With PBEsol on HSE06 geometries, we obtain for the Li-F pair (Li_Ga–F_O) in beta-Ga₂O₃ (C2/m) (charge +1, spin 1, on the Ga site with 4 O at a mean 1.84 Å and the O site with 3 Ga at a mean 1.91 Å, about Cs symmetry, nucleus: Ga with 4 O at 1.82 to 1.89 Å, 1.89 Å from the atom with the most spin, mean of 2 alike) (remark: the sign means little, as η is near 1) a ⁶⁹Ga quadrupolar coupling constant CQ of 17.9 MHz.
Calculations on an In atom (bonded to 6 O; to 5 O without the defect; 2.49 Å from the defect) at interstitial H (charge +1; as a hydroxyl; nearest metals In at 2.5 Å, In at 2.5 Å, In at 2.6 Å, In at 2.7 Å and In at 3.5 Å) in amorphous In-Zn-O with In:Zn = 1:2 with HSE06 on r²SCAN geometries (remark: such values missed their lab check, which had only other elements; a learned potential made the glass; includes a lasting rearrangement of the glass) yield a ¹¹⁵In nuclear quadrupole coupling constant (C_Q) of -195 MHz.
Calculations on Br trapped at a vacancy of Al in OsAl (Pm-3m) with RPBE on rescaled r²SCAN geometries (remark: not checked against measurements; the small cell strains the interstitial, raising its energy; the lone vacancy reconstructs, with one Os atom moved from its own site to a site of Al) yield a log10 of the vacancy-to-host-atom ratio at which half of the bromine is trapped at 100 °C of -76.0, a log10 of the vacancy-to-host-atom ratio at which half of the bromine is trapped at 400 °C of -42.1 and a log10 of the vacancy-to-host-atom ratio at which half of the bromine is trapped at 800 °C of -26.4.
With LDA, we obtain for Hf₀.₅Zr₀.₅O₂:Se in the polar Pca21 orthorhombic phase, 6.25% anion-site substitution (mechanically free, single Hf₁₆Zr₁₆O₆₀Se₄ SQS, monodomain, long axis as 1, polarization as 3, sign of P taken from the fluorite reference) (remark: not checked against measurements) an elastic constant C44 of 50 GPa, an elastic constant C55 of 86 GPa and an elastic constant C66 of 108 GPa.
Calculations on perovskite SrHfO₃ with 2 substitutional Er_Hf and 1 V_O in 8 formula units (most stable of the arrangements considered, mechanically free, symmetry Pm, pseudocubic a, b, c from shortest to longest) with PBEsol (remark: not checked against measurements; includes local shifts around the defects) yield an average polar shift of Hf in the a direction of 0.000 Å, a mean Hf polar displacement along the b axis of 0.024 Å, an average polar displacement of Hf along c of 0.029 Å and an ionic polarization calculated from formal charges of 3.3 μC cm⁻².
Calculations on Ca on Si's site in 4H-SiC (P63mc) (4H polytype, charge +1, spin 3/2, on the quasi-cubic site of Si, about Cs symmetry, nucleus: Ca with 5 C at 2.24 to 2.98 Å, part of the defect, 2.25 Å from the atom with the most spin) with DD-PBE0 on HSE06 geometries (remark: a state with opposed spins is lower; the ground state is unsure) yield an eQV_zz/h for ⁴³Ca of -0.67 MHz and a N↑ − N↓ in the atom's Voronoi cell of 0.219 electrons.
With r²SCAN+rVV10, we obtain for SiH2(NEt2)2 adsorbed on fluorinated rutile SnO2(110), with 4.7 terminal F and 4.7 bridging F per nm² (non-dissociative adsorption, θ = 0.58 nm⁻²) (remark: not checked against measurements; the gap nearly closes, so it's sensitive to the cell and method; depends on the slab's thickness; at best metastable, as a reacted form is lower in r2SCAN+rVV10) a binding energy to the surface (negative if bound) of -1.70 eV.
With RPBE//rev-vdW-DF2, we obtain for the reaction AlCl3* → AlCl2* + Cl* on Al-terminated θ-CuAl2(001) precovered with 3.8 (Cp) per nm² (simulation cell of 1.83 nm² in the surface plane) (remark: the surface itself rearranges; the layer rearranges into a higher form than its reference, and a lower one may exist; the search may have missed a lower arrangement of the layer; any barrier to entering the layer is left out; only an estimate, as no saddle converged) a transition-state energy relative to the gas-phase reactant of 1.68 eV.
Calculations on an O atom (neighbours In at 2.02 Å (which has 4 O), In at 2.10 Å (5 O), In at 2.12 Å (6 O); 3.16 Å from the defect) at an O vacancy (charge +2; the missing O was bonded to 2 In and 1 Ga; nearest metals Ga at 2.1 Å, In at 2.5 Å, In at 2.7 Å, In at 3.1 Å and In at 3.2 Å) in amorphous In-Ga-O with In:Ga = 3:1 with r²SCAN with half a core hole (remark: such values missed their lab check; a learned potential made the glass) yield an oxygen K-edge absorption threshold shift ΔE relative to the same atom in the absence of the defect of -0.55 eV and a shift in the center of gravity of the O K-edge absorption relative to the same atom without the defect of 0.04 eV.
Calculations on a substitutional Tc impurity at the Si site in β-Si₃N₄ (charge +2, spin 1/2, about Cs symmetry, nucleus: Si with 4 N at 1.70 to 1.81 Å, 3.09 Å from the atom with the most spin, mean of 2 alike) with HSE06 (remark: the isotropic part lacks core polarization) yield a ²⁹Si principal hyperfine coupling constant (smallest in magnitude) of -17.5 MHz, a middle principal silicon-29 HFC value by magnitude of -17.7 MHz and a largest-magnitude principal value of the ²⁹Si hyperfine tensor of -22.9 MHz.
With BEEF-vdW on rev-vdW-DF2 geometries, we obtain for an ordered monolayer of the carboxylic acid C19H38O2 (R-COOH → RCOO* + ½ H2, R = octadecyl) on Ta-terminated (0001) face of θ-TaN (4.48 molecules/nm², 1 per cell) (remark: this kind of calculation missed its lab check; such changes were mostly too negative; a carboxylate has bent over, and binds through its carbon too) a WF shift vs. uncoated substrate of -2.27 eV.
Calculations on a single Zr_Si defect in the first atomic layer of Co/Si-terminated CoSi(100) with r²SCAN+rVV10 on rescaled rev-vdW-DF2 geometries (remark: the same calculation in rev-vdW-DF2 missed its lab check on pure metals; the slab may have a lower magnetic state) yield a ΔE_seg (this site minus the equivalent site at 4.4 Å depth) of -1.64 eV.
Calculations on the band of the antisymmetric Zn-O stretch of O bonded to Al and two Zn (one mode per cell) at the reacting site after the step O-AlCl2* + H2O → O-AlCl(OH)* + HCl (earlier: AlCl3 monomer binds at O-H and loses Cl as HCl) on amorphous InGaZnO₄ with a surface OH density of 6.9 nm⁻² (lateral cell size 1.2 nm²) with rev-vdW-DF2 (remark: such values missed their lab check in r2SCAN+rVV10; one small patch, and a learned potential made the glass; the product may have lower forms) yield a harmonic frequency ω of 459 cm⁻¹.
With LDA, we obtain for (Be, Hf) co-doped layered hexagonal AlN with 8.33% Be and 8.33% Hf on the cation sites, layers held flat (fully relaxed Al₄₀Be₄Hf₄N₄₈ supercell, one special quasi-random structure) (remark: not checked against measurements) a lattice parameter a of 3.285 Å and a c-axis lattice constant of 4.186 Å.
With PBE0-D3(BJ)//ωB97X-D3(BJ), we obtain for the gas-phase reaction WCl5 + Si(OSiH3)3 → WCl4 + SiCl(OSiH3)3 (second reactant: a molecular model of an E′ centre, which is a threefold Si with an unpaired electron; surface modeled: silica) (remark: not checked against measurements; strong spin-orbit coupling is left out) a ΔrH(298 K) of -232.9 kJ mol⁻¹.
With optB88-vdW//rev-vdW-DF2, we obtain for the surface step Mo(C₆H₆)₂* → Mo(C₆H₆)* + C₆H₆* on Si-terminated tetragonal MoSi₂(112) with a preadsorbed Mo coverage of 19.4 nm⁻² (simulation cell of 1.65 nm² in the surface plane) (remark: the same calculation in rev-vdW-DF2 missed its lab check on clean surfaces' barriers; the surface itself rearranges; an adsorbed state may be short-lived; the barrier may be far too high, as the path may not begin at the reactant's lowest pose; only an estimate, as no saddle converged) a forward barrier Ea,fwd, referenced to the adsorbed reactant of 1.83 eV.
With RPBE//rev-vdW-DF2, we obtain for an adlayer of OH on Al-terminated D023-ZrAl3(110) (1.47 nm² cell) (remark: not checked against measurements; lies above a mixture of thinner and denser layers in rev-vdW-DF2) an average formation energy per adsorbate at a coverage of 4.1 nm⁻², relative to gas-phase H₂O and H₂ of -1.13 eV.
Calculations on the band of the antisymmetric deformation of CH3 bonded to N (3 modes per cell) at the reacting site after the step SiMe3(NMe2) → SiMe3* + NMe2* on InAs(110) (bare) (lateral cell size 1.6 nm²) with r²SCAN+rVV10 (remark: the product may have lower forms) yield a harmonic wavenumber of the lowest mode in the band of 1461 cm⁻¹ and a harmonic vibrational frequency of the band's highest mode of 1497 cm⁻¹.
Calculations on a Zr atom (bonded to 4 N, and to 2 O of the surface) of intact adsorbed Zr(NMe2)4 on bare m-ZrO₂(1̄11) surface (at a coverage of 0.75/nm²) with PBEsol ΔSCF on r²SCAN+rVV10 geometries (remark: its lab check passed, but had no case like this; its calibration, in a metal, may not carry over; at best metastable, as a reacted form is lower; less sure for a transition metal in a compound) yield a Zr 3d5/2 core ionization energy (relative to the vacuum level of the surface with no adsorbate, calibrated using one experimental peak) of 185.35 eV.
Calculations on the ligand transfer O* + PF5 → O-PF4* + F*, which hands F to a top Zn atom (originally bonded to 3 O) on adsorbate-free wurtzite ZnO(101̄0) (lateral cell area of 1.34 nm²) with transition-state theory on r²SCAN+rVV10 (remark: not checked against measurements) yield a log10 of the unimolecular rate constant in s⁻¹ at 150 °C, adsorbed state to transition state of 7.7, a log10 of the unimolecular rate constant in s⁻¹ at 250 °C, adsorbed state to transition state of 8.8 and a log10 of the unimolecular rate constant in s⁻¹ at 350 °C, adsorbed state to transition state of 9.5.
Calculations on the defect formed when C substituted on the Al site rearranges in AlNi (Pm3̄m) with RPBE (remark: not checked against measurements; a host atom left its site as it relaxed) yield a ΔEf relative to the most stable C site (Ni-rich limit set by E_f = 0 for a native defect) of 0.00 eV, a ΔEf relative to the most stable C site (Al-rich limit set by E_f = 0 for a native defect) of 1.05 eV and a formation energy relative to the most stable C site, at the midpoint of the chemical potential range of 0.28 eV.
With r²SCAN, we obtain for Zn_Zr in a-Zr₄₁Si₁₁N₄₈ (avg. over sites) (remark: a learned potential made the glass) a QB(Zn) of 1.02 e, a Zn Bader volume of 11.4 Å^3, an atomic magnetic moment of Zn of 0 μB and a nearest-neighbour distance from Zn of 2.01 Å.
Calculations on Ni on Y's site in cubic Y2O3 (Ia-3) (on the Y site with 6 O neighbours at a mean 2.28 Å, net spin 1 μB at charge -2 and 0 μB at charge -3, in a metastable form at charge -3) with DD-r²SCAN (remark: it has rearranged away from the named sites; from an extrapolated curve; such barriers missed their lab check, and real ones can be far lower) yield an Eb (Marcus), electron capture, q = -2 of 0.26 eV.
With r²SCAN+rVV10, we obtain for a Si dangling bond (backed by two Si and one Ge, a centre of the Pb family) near the interface of SiO₂ on strained Si₀.₅Ge₀.₅(001), lattice-matched in-plane to Si (0.9 Å into the Si0.5Ge0.5 from interface 1, total charge 0, reaction: Si-F + H2O → Si-OH + HF) (remark: one path at one site in one model; the reactants have a lower arrangement; not checked against measurements) a ΔEIS relative to a lone neutral passivated DB and H₂O gas of -0.26 eV.
With r²SCAN, we obtain for a Ga atom (bonded to 4 O; 2.96 Å from the defect) at interstitial H (charge -1; as a hydroxyl; nearest metals Zn at 2.6 Å, Ga at 2.6 Å, Zn at 2.7 Å, Zn at 2.8 Å and Ga at 2.9 Å) in amorphous Ga-Zn oxide (Ga:Zn = 1:1) (remark: such values missed their lab check; a learned potential made the glass; metals trap two of the electrons) a C_Q(⁷¹Ga) of -23.8 MHz and an EFG asymmetry parameter η of 0.57.
Calculations on interstitial hydrogen close to the interface of a HfO₂/SiO₂ bilayer on (001)-oriented Si₀.₅Ge₀.₅ biaxially strained to the Si lattice constant (in amorphous SiO₂, 1.3 Å from interface 1, where the upper (001) face of Si₀.₅Ge₀.₅ meets SiO₂, in charge state +1 bonded to 1 Si, in charge state -1 to 1 Si) with HSE06 (remark: one site in one model) yield an integrated spin density in charge state -1 of 0.00 μB, a length of the shortest bond formed by the H atom, with Si, charge state -1 of 1.465 Å and an IAO charge of the H atom, charge state -1 of -0.18 e.
Calculations on a (011̄1)-oriented surface of SiO₂ (P3₁21) (stepped α-quartz surface, 16.7 Å slab, in-plane cell a = 7.31 Å, b = 9.83 Å, γ = 110°, one of the slab's two surfaces, O site at 1.23 Å depth below the outermost atom) with r²SCAN (remark: the slab may have begun to change phase, so it may depend on the thickness; the clean faces are a reconstruction, which may need heat to form; may depend on the slab's thickness; the indices depend on the axes' setting, which may be turned 180° about c from the usual one) yield a partial charge from Bader analysis of -1.63 e and a closest O-Si contact of 1.611 Å.
With ωB97X-D3(BJ), we obtain for the gas-phase oxidative-addition TS for Mo(CH₂CHCHCH₂)₂ + H₂O → MoH(CH₂CHCHCH₂)₂(OH) (on the singlet potential energy surface) a breaking O–H bond length of 1.36 Å, a Mayer bond order (MBO) of the O–H bond being broken of 0.36, a d(Mo–O) of the forming bond of 2.13 Å, a Mayer bond order of the developing molybdenum–oxygen bond of 0.57, a d(Mo–H) of the forming bond of 1.70 Å and a Mayer bond order of the developing molybdenum–hydrogen bond of 0.49.
With r²SCAN, we obtain for a (310)-oriented surface of Si (Fd3̄m) (slab thickness 18.1 Å, relaxed 1×1 cell, cleavage through a plane with its atoms apportioned to both sides, Si depth 1.54 Å below the outermost atom) an outward displacement from the ideal bulk position of 0.01 Å, an in-plane displacement from the bulk position of 0.02 Å, a partial charge from Bader analysis of 0.02 e and a d_min(Si-Si) of 2.352 Å.
With HISS, we obtain for an OH-treated Ga dangling bond (N3 back-bonded) near the Si₃N₄/Al₀.₂₅Ga₀.₇₅N interface on the polar faces (in the Al₀.₂₅Ga₀.₇₅N layer, 0.6 Å from its metal-polar (0001) boundary with Si₃N₄ (interface 1)) (remark: one site in one model; a metastable level in HSE06; the glass itself may hold the carrier; a lower structure may be missing; the passivant also bonds to other atoms; the carrier is trapped on other atoms nearby; its depth differs with its charge; the same calculation in HSE06 missed its lab check) an Et − Ev (+1/0), Al₀.₂₅Ga₀.₇₅N of 0.86 eV.
Calculations on a cluster of 5 platinum atoms on hydroxylated monoclinic HfO₂(1̄11) with terminal and bridging OH densities of 2.3 and 2.3 per nm² (unreacted on the surface) with r²SCAN+rVV10 (remark: this method missed its lab check; the flat form isn't level) yield a ΔE(upright or heaped − flat-lying) of -0.07 eV.
With RPBE on rescaled r²SCAN geometries, we obtain for a Cl interstitial in V (Im3̄m) (lowest-energy site, Cl coordinated by 6 V, Cl from HCl with H₂ released) (remark: not checked against measurements; run without spin, though r2SCAN would give the crystal moments) a heat of solution without zero-point correction of 2.35 eV and a solution energy including r2SCAN zero-point energy of 2.38 eV.